## wurtzite-phase Al0.67Sc0.33N(0001) layer between two platinum (111) contacts held at the same potential, 8 cation planes thick, ordered alloy with zigzag chains of the rarer cation, fcc Pt strained to fit the film, abrupt single-domain model, with 1/3 N removed for each outermost cation at its top interface
RPBE on r2SCAN+rVV10 geometries results
remark: not checked against measurements; a band edge may be pinned at the Fermi level
change in mean electron barrier of both interfaces on polarization reversal (P_up − P_down): -0.90 eV

## T-phase (P4mm) PbTiO3 (001) layer between two grounded Pt (001) contacts, 17 cation planes thick, ending in PbO, fcc Pt strained to fit the film, single domain, with Ba in place of all the outermost cations at its top interface
RPBE on r2SCAN+rVV10 geometries results
remark: not checked against measurements; carriers spilled into the film in r2SCAN+rVV10, so barriers and fields reflect a pinned band edge, not the interface; an interface reacted
change in mean electron barrier of both interfaces on polarization reversal (P_up − P_down): -0.61 eV

## short-circuited Mo(110)/Hf0.5Zr0.5O2(001)/Mo(110) capacitor with a polar Pca2_1 film, 8 cation planes thick, ordered alloy, bcc Mo strained to fit the film, single domain, polarization counted from cubic fluorite, with Si in place of all the outermost cations at its top interface
r2SCAN+rVV10 results
remark: not checked against measurements; an interface reacted
change in mean electron barrier of both interfaces on polarization reversal (P_up − P_down): -0.30 eV
energy of the up-polarized state relative to the down-polarized state: 0.26 J m⁻²
first-order offset voltage applied to the top electrode to make P_up and P_down equally stable: -0.26 V

## short-circuited Ru(0001)/Hf0.5Zr0.5O2(111)/Ru(0001) capacitor with a polar Pca2_1 film, 6 cation planes thick, ordered alloy, hcp Ru strained to fit the film, abrupt single-domain model, polarization counted from cubic fluorite, with La in place of all the outermost cations and 1/2 O removed for each outermost cation at its top interface
RPBE on r2SCAN+rVV10 geometries results
remark: not checked against measurements
change in mean electron barrier of both interfaces on polarization reversal (P_up − P_down): -0.22 eV
energy of the up-polarized state relative to the down-polarized state: -0.18 J m⁻²

## wurtzite-phase Al0.67Sc0.33N(0001) layer between two aluminum (111) contacts held at the same potential, 8 cation planes thick, ordered alloy with zigzag chains of the rarer cation, fcc Al strained to fit the film, abrupt single-domain model, with 1/3 N removed for each outermost cation at its top interface
RPBE on r2SCAN+rVV10 geometries results
remark: not checked against measurements; an electrode reconstructed
change in mean electron barrier of both interfaces on polarization reversal (P_up − P_down): -0.23 eV
energy of the up-polarized state relative to the down-polarized state: 0.34 J m⁻²

## short-circuited W(110)/Hf0.5Zr0.5O2(001)/W(110) capacitor with a polar Pca2_1 film, 8 cation planes thick, ordered alloy, bcc W strained to fit the film, abrupt single-domain model, polarization counted from cubic fluorite, with Ta in place of all the outermost cations and 1/2 O added for each outermost cation at its top interface
TASK on r2SCAN+rVV10 geometries results
remark: not checked against measurements
change in mean electron barrier of both interfaces on polarization reversal (P_up − P_down): -0.66 eV

## ferroelectric o-phase (Pca21) Hf0.5Zr0.5O2 (001) layer between two grounded Ti-terminated TiN (111) contacts, 8 cation planes thick, ordered alloy, rock-salt TiN strained to fit the film, abrupt single-domain model, polarization counted from cubic fluorite, with 1/2 F added for each outermost cation at its top interface
TASK on r2SCAN+rVV10 geometries results
remark: not checked against measurements; sensitive to spin
change in mean electron barrier of both interfaces on polarization reversal (P_up − P_down): 0.39 eV

## short-circuited thin-film capacitor of (001)-oriented P4mm BaTiO3 contacted by the SrO planes of two SrRuO3(001) electrodes, 17 cation planes thick, ending in TiO2, cubic perovskite SrRuO3 strained to fit the film, abrupt single-domain model, with Hf in place of all the outermost cations at its top interface
LDA on r2SCAN+rVV10 geometries results
remark: not checked against measurements; a band edge may be pinned at the Fermi level
change in mean electron barrier of both interfaces on polarization reversal (P_up − P_down): 0.06 eV